Computed values

binary-encounter-Bethe (BEB) theory on G0W0 levels//ωB97X-D3(BJ) run on gaseous AlMe3(OMe2), name: (dimethyl ether)trimethylaluminium (remark: not checked against measurements) finished: electron-impact total ionization cross section (TICS) at 10 eV = 0.240 Å², electron-impact total ionization cross section (TICS) at 12 eV = 0.970 Å², electron-impact total ionization cross section (TICS) at 15 eV = 3.29 Å², electron-impact total ionization cross section (TICS) at 20 eV = 8.09 Å², electron-impact total ionization cross section (TICS) at 30 eV = 15.0 Å², electron-impact total ionization cross section (TICS) at 50 eV = 20.4 Å²
binary-encounter-Bethe (BEB) theory on G0W0 levels//ωB97X-D3(BJ) run on gaseous WH3, name: tungsten trihydride (remark: not checked against measurements) finished: electron-impact total ionization cross section (TICS) at 10 eV = 0.309 Å², electron-impact total ionization cross section (TICS) at 12 eV = 0.932 Å², electron-impact total ionization cross section (TICS) at 15 eV = 2.48 Å², electron-impact total ionization cross section (TICS) at 20 eV = 4.55 Å², electron-impact total ionization cross section (TICS) at 30 eV = 6.74 Å², electron-impact total ionization cross section (TICS) at 50 eV = 7.91 Å²